- Ca$_3$Ag$_3$As$_2$P (space group P3, trigonal): PET-OMat-S+D3(BJ) (machine-learned potential) B$_0$ 70 GPa
- Ge3Si (space group P3m1): GFN1-xTB (tight binding) V/N 23.6 Å^3/atom
- ordered ZrS$_{0.5}$Se$_{1.5}$ (space group P3m1, trigonal): LDA (remark: doubtful: the gap is so narrow that the bands may be crossed or inverted) calculated E$_{gap}$ 0.08 eV
- TiSi$_3$O$_8$ (space group C2/m, monoclinic): PET-OMat-S (machine-learned potential) V/N 8.7 Å^3/atom
- ordered Ba$_{0.5}$Sr$_{0.5}$Hf$_{0.5}$Zr$_{0.5}$O$_3$ (space group Pmmm, orthorhombic), +0.5% axial strain in the [001] direction: r²SCAN V/N 14.5 Å^3/atom
- YAlBN$_3$ (space group P3m1, trigonal): PBE calculated E$_{gap}$ 1.62 eV
- 15R-carborundum, -1.5% biaxial strain parallel to (0001): PET-OMat-S (machine-learned potential) strain energy 8.862 meV/atom, mean in-plane stress σ$_∥$ (positive = tensile) -9.280 GPa
- Pb2HfZrO6 (space group R3m), at 1.5 GPa: RPBE (remark: doubtful) hole effective mass (harmonic mean over directions) 0.890 m_e
- ZrCoBi (space group F-43m), -0.75% uniaxial strain along [110]: PET-OMAD-S (machine-learned potential) softest optical mode frequency at q = 0 (negative if unstable) 177.7 1/cm
- FePdCo$_2$ (space group I4/mmm, tetragonal), -1.2% biaxial strain parallel to (001): PBEsol magnetic moment per atom 1.63 μB/atom
- Li$_6$V$_2$CrF$_{18}$ (space group C2/m, monoclinic): PBE+U formation energy -3.07 eV/atom
- Fe$_5$CoSe$_6$ (space group P$\bar{3}$m1, trigonal), +1.5% axial strain along [11$\bar{2}$0] at fixed cross-section: PBE average DOS within approximately ±0.4 eV of the Fermi level 1.101 states/eV per atom, DOS spin polarization near E$_F$ -43.99 %, largest on-site spin moment 2.474 μ_B, strain energy 1.485 meV/atom, uniaxial normal stress (compression negative) 1.914 GPa